Calculated properties

Calculations on the neutral V(Ga) defect in Zr10Ga3Sb3 in P-62m (32-atom cell) with DFT-PBEsol yield a density of states within about 0.4 eV of the Fermi level of 0.742 states/eV per atom.

With DFT-PBEsol, we obtain for Si substituting for Ge in BaPd3Ge in Imma (1 in 6) a density of states within about 0.4 eV of the Fermi level of 0.411 states/eV per atom.

With DFT-PBEsol, we obtain for SrIr2O6 in P-31m a density of states within about 0.4 eV of the Fermi level of 0.673 states/eV per atom, a spin polarisation near the Fermi level of 5.69 % and a largest spin moment on one atom of 0.344 μB.

With DFT-r2SCAN, we obtain for Ba2AuSn3 in Fmmm a density of states within about 0.4 eV of the Fermi level of 0.340 states/eV per atom.

With AM05, we obtain for a neutral In vacancy in Mg7Au2In in I4/mmm (50-atom cell) a density of states within about 0.4 eV of the Fermi level of 0.381 states/eV per atom.

Calculations on Sb substituting for Ti (site 2 of 4) in HfTi4S4Se6 in P3m1 (25% Sb) with r2SCAN-L yield a density of states within about 0.4 eV of the Fermi level of 0.378 states/eV per atom.

With SOGGA, we obtain for CsCu4S3 in P4/mmm a density of states within about 0.4 eV of the Fermi level of 0.518 states/eV per atom.

Calculations on ScGeSe in P4/nmm with MS-B86bl (remark: doubtful) yield a density of states within about 0.4 eV of the Fermi level of 0.337 states/eV per atom.

Calculations on the neutral In(S) defect (4-fold site) in Co4InS8 in F-43m (26-atom cell) with DFT-r2SCAN yield a density of states within about 0.4 eV of the Fermi level of 0.345 states/eV per atom.

With DFT-HSE06, we obtain for the Al(Sn) defect in A15 Ta3Sn (1 in 16) a density of states within about 0.4 eV of the Fermi level of 0.775 states/eV per atom.

Calculations on the neutral Cu(Ag) defect in AuAgCuIn in P3m1 (36-atom cell) with r2SCAN+SOC yield a density of states within about 0.4 eV of the Fermi level of 0.274 states/eV per atom.

With DFT-r2SCAN, we obtain for Cu3Sn in P63/mmc a density of states within about 0.4 eV of the Fermi level of 0.252 states/eV per atom.

Calculations on Ta4Nb3VC8 in P2/m with DFT-HSE06 yield a density of states within about 0.4 eV of the Fermi level of 0.298 states/eV per atom.

Calculations on the neutral V(Mg) defect in Mg2Ag5Cu in Pbam (32-atom cell) with DFT-r2SCAN yield a density of states within about 0.4 eV of the Fermi level of 0.282 states/eV per atom.

Calculations on the Fe(Ni) defect (next to 2 Co, 8 Ni and 2 Pd) in Co7Pd4Ni5 in Pmm2 (10% Fe) with DFT-PBEsol yield a density of states within about 0.4 eV of the Fermi level of 1.072 states/eV per atom, a spin polarisation near the Fermi level of -67.32 %, a net spin moment of the cell of 36.19 μB and a largest spin moment on one atom of 2.800 μB.

Calculations on B2 NiMn in Pm-3m with MVS yield a density of states within about 0.4 eV of the Fermi level of 0.500 states/eV per atom, a spin polarisation near the Fermi level of -38.15 % and a largest spin moment on one atom of 3.732 μB.

With DFT-PBEsol, we obtain for the neutral V(N) defect (site 1 of 2) in Hf5Al2N3 in R-3m (40-atom cell) a density of states within about 0.4 eV of the Fermi level of 0.446 states/eV per atom.

Calculations on the As(Ge) defect (site 3 of 7) in Sn3Ge7Si2 in Cm (1 in 21) with DFT-r2SCAN yield a density of states within about 0.4 eV of the Fermi level of 0.152 states/eV per atom.

Calculations on the Mg(Sc) defect in Sc4Ru3In in P4/mmm (1 in 16) with DFT-HSE06 yield a density of states within about 0.4 eV of the Fermi level of 0.406 states/eV per atom.

Calculations on the Al(Os) defect in Li2OsCl6 in R-3 (1 in 4) with DFT (LDA) yield a density of states within about 0.4 eV of the Fermi level of 0.373 states/eV per atom, a spin polarisation near the Fermi level of -59.45 %, a net spin moment of the cell of 6.729 μB and a largest spin moment on one atom of 1.366 μB.

With DFT (LDA), we obtain for the Sb(Ta) defect in TaMoS4 in R3m (1 in 4) (remark: doubtful) a density of states within about 0.4 eV of the Fermi level of 0.261 states/eV per atom.

Calculations on the neutral V(In) defect (site 2 of 2) in Au12CuIn3 in Amm2 (32-atom cell) with r2SCAN+D3(BJ)-ATM yield a density of states within about 0.4 eV of the Fermi level of 0.301 states/eV per atom.

With DFT-PBEsol, we obtain for SrCuGe3 in Fmm2 a density of states within about 0.4 eV of the Fermi level of 0.242 states/eV per atom.

With HSE12, we obtain for the neutral Sc(La) defect in LaScGa2 in Fm-3m (32-atom cell) a density of states within about 0.4 eV of the Fermi level of 0.394 states/eV per atom.

With r2SCAN+rVV10, we obtain for Mg2NiAl3 in P63/mmc a density of states within about 0.4 eV of the Fermi level of 0.292 states/eV per atom.

With DFT (LDA), we obtain for the neutral V(Ge) defect (10-fold site) in Ti2SiGe3 in C222 (36-atom cell) a density of states within about 0.4 eV of the Fermi level of 0.491 states/eV per atom.

Calculations on Ta2V in P4/mmm with N12 yield a density of states within about 0.4 eV of the Fermi level of 1.482 states/eV per atom.

With HISS, we obtain for the Nb(Ge) defect in A15-type V3Ge (1 in 8) a density of states within about 0.4 eV of the Fermi level of 0.633 states/eV per atom.

With BEEF-vdW, we obtain for the Cd(Ca) defect in Ca2Pd6As3 in P31m (1 in 6) a density of states within about 0.4 eV of the Fermi level of 0.374 states/eV per atom.

With DFT-PBEsol, we obtain for the Mn(Cu) defect in LaNi3Cu2 in P6/mmm (1 in 12) a density of states within about 0.4 eV of the Fermi level of 0.699 states/eV per atom, a spin polarisation near the Fermi level of -6.52 %, a net spin moment of the cell of 4.333 μB and a largest spin moment on one atom of 3.139 μB.

Calculations on La2Y3ScTe6 in C2/m with HSE03 yield a density of states within about 0.4 eV of the Fermi level of 0.576 states/eV per atom.

Calculations on Ru substituting for V (7-fold site) in V5S4 in I4/m (20% Ru) with DFT-PBEsol yield a density of states within about 0.4 eV of the Fermi level of 0.639 states/eV per atom.